DFT results

YbAg2Si2 (ytterbium silver silicide) (space group No. 139), (100) surface, d_slab = 8.3 Å by r²SCAN => theoretical E_gap 0.00 eV
CrPd14Te (space group P4/mmm), neutral Pd vacancy (site 3 of 5), 32-atom cell by GGA-PBEsol => average DOS within approximately ±0.4 eV of the Fermi level 1.269 states/eV per atom, degree of spin polarisation around EF 17.60 %, maximum local spin moment 3.040 μB